Q: What does HSE06@PBE give for the (100) surface of InCl (Cmcm) (8.6 Å film)?
A: The ionisation energy is 5.55 eV.

Q: What does r2SCAN give for the (111) fcc Rh surface (8.9 Å slab)?
A: The DOS within ~0.2 eV of EF is 1.501 states/eV per atom.

Q: What does r2SCAN give for Sn3Si4 (Cm)?
A: The DOS within ~0.4 eV of EF is 0.131 states/eV per atom.

Task: estimate the HSE06@PBE result for a sheet of SiSSe.
Answer: calculated Eg 1.38 eV

Q: What does PET-OMat-S+D3(BJ) (machine-learned potential) give for an atomically thin sheet of alpha-Bi2Se3 (2-layer stack)?
A: The cleaving energy is 0.36 J m⁻².

Task: estimate the r2SCAN result for an atomically thin sheet of PbBrCl.
Answer: ionisation energy 7.48 eV

Task: estimate the MACE-MPA-0+D3(BJ) (machine-learned potential) result for ZnSnO3 (C2/m) (remark: without LO-TO splitting).
Answer: ω_max(Γ) 646 cm^-1

Q: What does revPBE give for VWO4 (Pc)?
A: The net magnetic moment μ is 0.17 μB/atom.

Q: What does HSE06+D3(BJ)-ATM give for the (11-20) surface of Mg3ZnO4 (R-3m) (6.0 Å film)?
A: The calculated direct band gap is 2.895 eV.

Task: estimate the PBE result for a film with its surfaces parallel to the (110) planes of PdCo2 (thickness ≈ 7 Å, indexed as {100} in the underlying cubic cell, Ir substituted for the outermost Pd).
Answer: net magnetic moment μ 1.39 μB/atom

Q: What does r2SCAN+rVV10 give for an atomically thin sheet of brucite (H2MgO2) (2-layer stack)?
A: The thickness between the outermost atoms is 8.597 Å and the average layer-to-layer distance is 4.617 Å.

Q: What does LDA give for MgPd3N3F3 (Pm)?
A: The DOS within ~0.4 eV of EF is 0.412 states/eV per atom.

Task: estimate the r2SCAN result for Cd incorporated on the Li sublattice in FeLiP (P4/nmm) (dopant: Cd, 25%).
Answer: DOS within ~0.4 eV of EF 0.360 states/eV per atom

Task: estimate the PBEsol result for a sheet of SnPb2Ge3Se6.
Answer: E_form -0.25 eV/atom

Q: What does PBE give for Hf5Se6Te4 (P3m1)?
A: The DOS within ~0.4 eV of EF is 0.212 states/eV per atom.

Q: What does MS2 give for a sheet of 2H-WTe2 (P63/mmc) (1 layer)?
A: The CBM depth below vacuum is 3.71 eV.